tetragonal ZrCr5Ga2 intermetallic (space group P-4m2) | DFT-PBEsol | elastic stiffness c33: 339.1 GPa | elastic stiffness c44: 74.78 GPa | polycrystalline Poisson's ratio ν (Hill average): 0.281 | polycrystalline P-wave velocity: 6.249 km/s | vt (polycrystal): 3.450 km/s | elastic-constant Debye temperature TD: 486.1 K
rhombohedral Ga5P2AsSb2 (space group R3m) | DFT (LDA) | volume per atom: 23 A^3/atom
MgInAlSe4 (space group I-4), +1% biaxial strain in the (110) plane | DFT-PBEsol | lowest zone-center optical phonon frequency (negative if imaginary): 66.25 cm⁻¹ | direction-averaged optical dielectric constant: 6.190 | direction-averaged n(0): 2.488
monoclinic K2YBiS4 (potassium yttrium bismuth sulfide) (space group P2/m), +0.75% uniaxial strain along [100] | HISS+SOC | calculated bandgap: 2.5 eV